Simulation summary

When Pb$_{3}$HfTi$_{2}$O$_{9}$ [P4/mmm, No. 123] is calculated with PBE+U (remark: doubtful), the hole mass (harmonic mean over directions) is 0.457 m_e.

We ran PBE on BaCaOSe [P4/mmm, No. 123] (remark: doubtful) and found that its hole mass (harmonic mean over directions) is 1.116 m_e.

When Al$_{2}$GaAs$_{3}$ [I$\bar{4}$m2, No. 119] (under biaxial strain of +3% in the (110) plane, other dimensions fixed) is calculated with LDA, the hole mass (harmonic mean over directions) is 0.136 m_e, the energy relative to the unstrained cell is 19.90 meV/atom and the mean in-plane stress, positive in tension is 4.488 GPa.

When SbFeO$_{2}$F$_{2}$ [C2/c, No. 15] is calculated with PBEsol (remark: doubtful), the hole mass (harmonic mean over directions) is 1.008 m_e.

We ran PBEsol on InScZnO$_{4}$ [R3m, No. 160] (ε_[11$\bar{2}$0] = -2%, uniaxial) and found that its hole mass (harmonic mean over directions) is 1.706 m_e.

When LuGa$_{2}$AlO$_{6}$ [R3, No. 146] is calculated with AM05, the hole mass (harmonic mean over directions) is 1.981 m_e.

We ran rev-vdW-DF2 on SnGeSe$_{2}$ [Pmc2$_{1}$, No. 26] (under biaxial strain of +1% in the (001) plane, other dimensions fixed) and found that its hole mass (harmonic mean over directions) is 0.398 m_e, its energy relative to the unstrained cell is 1.230 meV/atom and its mean in-plane stress, positive in tension is 0.829 GPa.

We ran RPBE on Mg3Zn2CdS3Se3 [P31m] and found that its hole mass (harmonic mean over directions) is 0.380 m_e.

We ran PBEsol on Ga$_{5}$AlP$_{6}$ [Cm, No. 8] (biaxial ε$_{∥}$ = +1%, (001) plane) and found that its hole mass (harmonic mean over directions) is 0.229 m_e, its energy relative to the unstrained cell is 2.229 meV/atom and its mean in-plane stress, positive in tension is 1.873 GPa.

When PbAl2HfO6 [P-3m1] is calculated with PBE, the hole mass (harmonic mean over directions) is 1.534 m_e.

We ran PBEsol on BaPb2As2O8 [P1] (+1% biaxial strain in the (010) plane) and found that its hole mass (harmonic mean over directions) is 1.595 m_e, its energy relative to the unstrained cell is 0.819 meV/atom and its mean in-plane stress, positive in tension is 0.977 GPa.

We ran RPBE on PbSi4C5 [R3m] (-1.2% biaxial strain in the (0001) plane) and found that its hole mass (harmonic mean over directions) is 0.606 m_e.

Experiment gives unstrained C (diamond, Fd-3m) a hole mass of 1.1 m_e (300 K). We ran LDA (VWN) on diamond (C) (under biaxial strain of -3% in the (001) plane, other dimensions fixed) and found that its hole mass (harmonic mean over directions) is 0.330 m_e.

When Sr2BN2I [R-3m] is calculated with BLYP (remark: doubtful), the hole mass (harmonic mean over directions) is 3.710 m_e.

When LiH$_{2}$OCl [Cmcm, No. 63] (biaxial ε$_{∥}$ = -0.75%, (100) plane) is calculated with PBE+D3 (remark: doubtful), the hole mass (harmonic mean over directions) is 1.635 m_e.

We ran PBE+D3(BJ) on InGaCdO$_{4}$ [R3m, No. 160] and found that its hole mass (harmonic mean over directions) is 0.845 m_e.